crystal & symmetry & case & theory & remark & result \\
\hline
beta-SnS & Cmcm & electrons & HSE06+SOC & - & thermoelectric power at 900 K and a carrier density of 1e+18 cm⁻³ -167 μV K⁻¹; thermoelectric power at 900 K and a carrier density of 1e+19 cm⁻³ -310 μV K⁻¹; thermoelectric power at 900 K and a carrier density of 1e+20 cm⁻³ -156 μV K⁻¹ \\
normal spinel Mg2TiO4 & - & p-type conduction & r2SCAN+SOC & - & thermoelectric power at 900 K and a carrier density of 1e+18 cm⁻³ 928 μV K⁻¹; thermoelectric power at 900 K and a carrier density of 1e+19 cm⁻³ 730 μV K⁻¹; thermoelectric power at 900 K and a carrier density of 1e+20 cm⁻³ 532 μV K⁻¹; thermoelectric power at 900 K and a carrier density of 1e+21 cm⁻³ 334 μV K⁻¹ \\
Mg2ZnWN4 & I-42m & holes & HSE06+SOC & - & thermoelectric power at 900 K and a carrier density of 1e+18 cm⁻³ 817 μV K⁻¹; thermoelectric power at 900 K and a carrier density of 1e+19 cm⁻³ 619 μV K⁻¹; thermoelectric power at 900 K and a carrier density of 1e+20 cm⁻³ 421 μV K⁻¹; thermoelectric power at 900 K and a carrier density of 1e+21 cm⁻³ 226 μV K⁻¹ \\
Pb2O(CO3) & P212121 & electrons & HSE06+SOC & - & thermoelectric power at 900 K and a carrier density of 1e+18 cm⁻³ -738 μV K⁻¹; thermoelectric power at 900 K and a carrier density of 1e+19 cm⁻³ -540 μV K⁻¹; thermoelectric power at 900 K and a carrier density of 1e+20 cm⁻³ -342 μV K⁻¹; thermoelectric power at 900 K and a carrier density of 1e+21 cm⁻³ -150 μV K⁻¹ \\
orthorhombic perovskite BaPbO3 & - & p-type conduction & r2SCAN+SOC & The undoped crystal's own electrons and holes change the coefficient by 10 μV/K or more up to 10¹⁸ per cm³ at 300 K, up to 10²⁰ at 600 K and up to 10²⁰ at 900 K, and the second set's often at heavier doping and lower temperature too. Those values, of which some even have their sign reversed, hang on the gap, and on giving electrons and holes the same relaxation time. r2SCAN usually makes a gap too narrow. HSE06 gives these bands a gap of 0.49 eV & thermoelectric power at 900 K and a carrier density of 1e+18 cm⁻³ -61 μV K⁻¹; thermoelectric power at 900 K and a carrier density of 1e+19 cm⁻³ -32 μV K⁻¹; thermoelectric power at 900 K and a carrier density of 1e+20 cm⁻³ 215 μV K⁻¹; thermoelectric power at 900 K and a carrier density of 1e+21 cm⁻³ 209 μV K⁻¹ \\
Ba2YGaS5 & P-1, triclinic & p-type conduction & HSE06+SOC & - & thermoelectric power at 900 K and a carrier density of 1e+18 cm⁻³ 683 μV K⁻¹; thermoelectric power at 900 K and a carrier density of 1e+19 cm⁻³ 485 μV K⁻¹; thermoelectric power at 900 K and a carrier density of 1e+20 cm⁻³ 292 μV K⁻¹; thermoelectric power at 900 K and a carrier density of 1e+21 cm⁻³ 125 μV K⁻¹ \\
BaLaAuSe2S & Cmcm, orthorhombic & p-type conduction & r2SCAN+SOC & - & thermoelectric power at 900 K and a carrier density of 1e+18 cm⁻³ 680 μV K⁻¹; thermoelectric power at 900 K and a carrier density of 1e+19 cm⁻³ 482 μV K⁻¹; thermoelectric power at 900 K and a carrier density of 1e+20 cm⁻³ 295 μV K⁻¹; thermoelectric power at 900 K and a carrier density of 1e+21 cm⁻³ 149 μV K⁻¹ \\
CaRh2O4 & Pnma, orthorhombic & n-type carriers & r2SCAN+SOC & The undoped crystal's own electrons and holes change the coefficient by 10 μV/K or more up to 10¹⁸ per cm³ at 900 K, and the second set's often at heavier doping and lower temperature too. Those values hang on the gap, and on giving electrons and holes the same relaxation time. r2SCAN usually makes a gap too narrow. HSE06 gives these bands a gap of 2.76 eV & thermoelectric power at 900 K and a carrier density of 1e+18 cm⁻³ -695 μV K⁻¹; thermoelectric power at 900 K and a carrier density of 1e+19 cm⁻³ -549 μV K⁻¹; thermoelectric power at 900 K and a carrier density of 1e+20 cm⁻³ -357 μV K⁻¹; thermoelectric power at 900 K and a carrier density of 1e+21 cm⁻³ -191 μV K⁻¹ \\